First-principles data

[PBE] Y₂OS₂ (P2₁/c): calculated least direct gap = 2.63 eV
[r²SCAN] USbP (P4/nmm): calculated band gap = 0.0 eV
[r2SCAN+U] Sr₃NiScO₆ (C2/c): net moment = 0.1 μB/atom
[r²SCAN] Zr₆Rh₂Au (I4/mcm): density = 8.68 g/cm³, energy above competing phases = 21 meV/atom, cohesive energy = 5.92 eV/atom, states at Fermi level = 1.11 per eV per atom
[r2SCAN+rVV10] BaSrI₄ (Pm): volume = 45 Å³/atom
[r2SCAN+U (U by linear response)] VTcCl6 (P-31c), element: V: band gap by r2SCAN+U, with its own U and no V = 2.91 eV
[r2SCAN+rVV10] LiAg₂TaTe₄ (I222): density = 6.54 g/cm³, cohesive energy = 3.65 eV/atom
[r²SCAN] SnH4 (C2/c): energy of formation = 0.3 eV/atom
[PBE0] zircon-type EuPO₄: band gap by PBE0 = 4.00 eV
[r²SCAN] HfGeSe (P4/nmm): shear modulus = 78.1 GPa, Young's modulus = 191 GPa
[r²SCAN] Li2MnO2 (I212121): density = 3.34 g/cm³, cohesive energy = 4.35 eV/atom
[r²SCAN] LuIrSi (Pnma): energy of formation = -1.2 eV/atom
[r²SCAN] IrCd₂ (Cmcm): density = 11.02 g/cm³, states at Fermi level = 0.48 per eV per atom
[an optimally tuned hybrid (PBE-based)] La4O4Se3 (Amm2): tuned share of exact exchange at short range = 30.1 %, spread of the Wannier function that it's tuned on = 2.70 Å²
[PBE] Chevrel-phase LaMo₆Se₈: net moment = 0.0 μB/atom
[r2SCAN+rVV10] TlBiTe2 (P63/mmc): volume = 35 Å³/atom
[r²SCAN] PtCuGa (Imm2): calculated band gap = 0.0 eV
[r²SCAN] Rb₂BaSn₆ (P3̄1m): energy of formation = -0.4 eV/atom
[r²SCAN] Ba3Nb2Tc2O12 (Amm2): volume = 14 Å³/atom
[PBE] Ca4LaPt2 (C2/c): net moment = 0.0 μB/atom
[r²SCAN] LiEu₂CuSb₂ (Pmma): net moment = 2.3 μB/atom
[r²SCAN] Co₂AuBe₂ (I4/mmm): density = 10.18 g/cm³, cohesive energy = 4.19 eV/atom, states at Fermi level = 0.608 per eV per atom
[r2SCAN+U] NiF₃ (P6/mmm): density = 3.52 g/cm³, states at Fermi level = 0.19 per eV per atom
[r2SCAN+U] Na₃LiFe₄O₈ (P4₃32): volume = 10 Å³/atom
[r²SCAN] SrPuO4 (C2/m): density = 8.04 g/cm³, cohesive energy = 5.68 eV/atom; vs measured: SrPuO4 (rhombohedral, R-3m): density = 7.72 g/cm³
[HSEsol] La₂SnTe₃ (P4₂/nmc): volume = 31 Å³/atom
[a learned potential, on a structure that the potential relaxed and DFT didn't] NaLa4NiO8 (C2/m): volume by a learned potential, on a structure that it relaxed and DFT didn't = 13.63 Å³ per atom, formation energy by a learned potential, on a structure that it relaxed and DFT didn't = -3.055 eV per atom, energy above rivals by a learned potential, on a structure that it relaxed and DFT didn't = 25 meV per atom
[r²SCAN] Nb4AlC3 (P63/mmc): density = 6.95 g/cm³, energy above competing phases = 10 meV/atom, cohesive energy = 7.17 eV/atom, states at Fermi level = 0.28 per eV per atom; vs measured: density = 6.98 g/cm³
[r²SCAN] KCa(OH)3 (P1): calculated band gap = 4.5 eV
[r²SCAN] Mn3GeN (I4/mcm): net moment = 0.7 μB/atom; vs measured: saturation moment per atom = 0.158 μB (T4 tetragonal, approximate, extrapolated to 0 K and infinite field)
[r²SCAN] BaRh₂Pb₃ (P6/mmm): energy of formation = -0.2 eV/atom
[r²SCAN] LuScPt₂ (Fm3̄m): bulk modulus = 141 GPa